* Sc2Ge2Te5 in P-3m1, trigonal, neutral missing Sc atom, 36-atom cell, from the pure elements: rev-vdW-DF2 energy of formation 4.25 eV
* AlBN2 in P3m1, trigonal, neutral missing B atom, under -1.6% of biaxial strain in the (0001) plane, 36-atom cell, from the pure elements: DFT (PBEsol) energy of formation 7.00 eV
* Ti2CN in R-3m, rhombohedral, neutral missing N atom, 28-atom cell, from the pure elements: PET-MAD-S 1.6 (machine-learned potential) energy of formation 2.94 eV
* Sn3Si3N8 in P-6, hexagonal, neutral missing N atom (next to 2 Si), 28-atom cell, from the pure elements: BLYP (remark: doubtful: it includes the strain energy of another functional's geometry) energy of formation 2.37 eV